Q: What does r²SCAN+rVV10 and r²SCAN give for YAuS₂ [P6₃/mmc]?
A: The strongest infrared line is 222 cm-1, the strongest infrared line's intensity is 877 km/mol, the total infrared intensity is 1242 km/mol and the highest polar longitudinal frequency is 400 cm-1.

Q: What does r²SCAN+rVV10 and r²SCAN give for Te₂Se [P6₃mc]?
A: The strongest infrared line is 67 cm-1, the strongest infrared line's intensity is 2515 km/mol, the total infrared intensity is 2575 km/mol and the highest polar longitudinal frequency is 204 cm-1.

Q: What does r²SCAN+rVV10 and r²SCAN give for Ba2HfSeS3 [Immm]?
A: The strongest infrared line is 355 cm-1, the strongest infrared line's intensity is 1052 km/mol, the total infrared intensity is 4566 km/mol and the highest polar longitudinal frequency is 420 cm-1.

Task: estimate the r2SCAN meta-GGA result for Cs2U2O7 [C2/m].
Answer: strongest infrared line 392 cm-1, strongest infrared line's intensity 2531 km/mol, total infrared intensity 10015 km/mol and highest polar longitudinal frequency 874 cm-1

Task: estimate the r2SCAN meta-GGA result for KCuZrSe₃ [Cmcm].
Answer: strongest infrared line 87 cm-1, strongest infrared line's intensity 611 km/mol, total infrared intensity 2565 km/mol and highest polar longitudinal frequency 249 cm-1

Q: What does PBEsol+U give for Sr₂YWO₆ [P2₁/c]?
A: The strongest infrared line is 546 cm-1, the strongest infrared line's intensity is 1415 km/mol, the total infrared intensity is 10806 km/mol and the highest polar longitudinal frequency is 711 cm-1.

Q: What does r²SCAN+rVV10 and HSE06 give for C₄H₇CuNO₅ [P2₁/c]?
A: The strongest infrared line is 3118 cm-1, the strongest infrared line's intensity is 2616 km/mol, the total infrared intensity is 9859 km/mol and the highest polar longitudinal frequency is 3467 cm-1.

Q: What does PBEsol+U give for Co3O4 [Fd-3m]?
A: The strongest infrared line is 580 cm-1, the strongest infrared line's intensity is 2151 km/mol, the total infrared intensity is 3160 km/mol and the highest polar longitudinal frequency is 699 cm-1.

Q: What does r²SCAN+rVV10 and r²SCAN give for SrLaAgTe₃ [Cmcm]?
A: The strongest infrared line is 121 cm-1, the strongest infrared line's intensity is 215 km/mol, the total infrared intensity is 1035 km/mol and the highest polar longitudinal frequency is 164 cm-1.

Q: What does r²SCAN+U and HSE06 give for Mg₂NiO₃ [C2/m]?
A: The strongest infrared line is 405 cm-1, the strongest infrared line's intensity is 911 km/mol, the total infrared intensity is 3489 km/mol and the highest polar longitudinal frequency is 688 cm-1.

Task: estimate the r²SCAN+rVV10 and r²SCAN result for WMo2Se2S4 [P3m1].
Answer: strongest infrared line 294 cm-1, strongest infrared line's intensity 97.7 km/mol, total infrared intensity 148 km/mol and highest polar longitudinal frequency 466 cm-1

Task: estimate the r²SCAN+U and HSE06 result for K₂FeF₅ [Pnma].
Answer: strongest infrared line 482 cm-1, strongest infrared line's intensity 342 km/mol, total infrared intensity 1870 km/mol and highest polar longitudinal frequency 582 cm-1

Q: What does r²SCAN+U and HSE06 give for Na₂Li₃CoO₄ [Pnnm]?
A: The strongest infrared line is 639 cm-1, the strongest infrared line's intensity is 747 km/mol, the total infrared intensity is 4747 km/mol and the highest polar longitudinal frequency is 775 cm-1.

Task: estimate the r2SCAN meta-GGA result for lithiowodginite (LiTa₃O₈).
Answer: strongest infrared line 594 cm-1, strongest infrared line's intensity 3176 km/mol, total infrared intensity 17691 km/mol and highest polar longitudinal frequency 907 cm-1

Q: What does r²SCAN+U and HSE06 give for double perovskite Dy₂NiMnO₆?
A: The strongest infrared line is 464 cm-1, the strongest infrared line's intensity is 1115 km/mol, the total infrared intensity is 8385 km/mol and the highest polar longitudinal frequency is 697 cm-1.

Q: What does r2SCAN meta-GGA give for Y₂Cr₃O₁₂ [Fddd]?
A: The strongest infrared line is 870 cm-1, the strongest infrared line's intensity is 2599 km/mol, the total infrared intensity is 13450 km/mol and the highest polar longitudinal frequency is 1041 cm-1.

Q: What does r²SCAN+rVV10 and r²SCAN give for KErS₂ [R-3m]?
A: The strongest infrared line is 188 cm-1, the strongest infrared line's intensity is 1065 km/mol, the total infrared intensity is 1360 km/mol and the highest polar longitudinal frequency is 307 cm-1.

Q: What does r2SCAN meta-GGA give for AgSbSe₂F₆ [C2/c]?
A: The strongest infrared line is 621 cm-1, the strongest infrared line's intensity is 214 km/mol, the total infrared intensity is 1700 km/mol and the highest polar longitudinal frequency is 675 cm-1.

Q: What does r2SCAN meta-GGA give for matteuccite (NaHSO₄·H₂O)?
A: The strongest infrared line is 2993 cm-1, the strongest infrared line's intensity is 1982 km/mol, the total infrared intensity is 7522 km/mol and the highest polar longitudinal frequency is 3632 cm-1.

Q: What does r2SCAN meta-GGA give for Na₄MgGe₂Se₆ [C2]?
A: The strongest infrared line is 189 cm-1, the strongest infrared line's intensity is 331 km/mol, the total infrared intensity is 2611 km/mol and the highest polar longitudinal frequency is 323 cm-1.

Q: What does r2SCAN meta-GGA give for Li2O2 [P-6m2]?
A: The strongest infrared line is 535 cm-1, the strongest infrared line's intensity is 490 km/mol, the total infrared intensity is 1318 km/mol and the highest polar longitudinal frequency is 715 cm-1.

Task: estimate the r²SCAN+rVV10 and r²SCAN result for Pb2Te3 [C2/c].
Answer: strongest infrared line 53 cm-1, strongest infrared line's intensity 324 km/mol, total infrared intensity 1557 km/mol and highest polar longitudinal frequency 114 cm-1

Q: What does r²SCAN+rVV10 and r²SCAN give for SrCaAuSb [F-43m]?
A: The strongest infrared line is 128 cm-1, the strongest infrared line's intensity is 1139 km/mol, the total infrared intensity is 1424 km/mol and the highest polar longitudinal frequency is 169 cm-1.

Q: What does r2SCAN meta-GGA give for Na₂Zn(SeO₄)₂·2H₂O [P-1]?
A: The strongest infrared line is 3379 cm-1, the strongest infrared line's intensity is 4705 km/mol, the total infrared intensity is 14758 km/mol and the highest polar longitudinal frequency is 3444 cm-1.